Computed values

The (11-20) surface of ZnSnAsSb in R3m (10.6 Å film) was studied in r²SCAN, where its electron affinity equals 4.5 eV.
Within GGA-PBEsol, orthorhombic palladium gold indium antimonide PdAuIn₄Sb₄ in C222, No. 21 (remark: doubtful) is found to have a density of states within about 0.2 eV of the Fermi energy of 0.455 states/eV per atom.
trigonal N2 Si1 Zn1 (11-20) in P3m1, No. 156 (slab thickness = 9.2 Å) was studied in GGA-PBE, where its electron affinity equals 4.1 eV.
Sc3Ta3AlGaN2 in Amm2 was studied in RPBE (remark: doubtful: it includes the strain energy of another functional's geometry), where its mixing energy relative to Sc₃Ta₃Al₂N₂ and Sc₃Ta₃Ga₂N₂ in the Amm2 structure equals 18.94 meV/atom.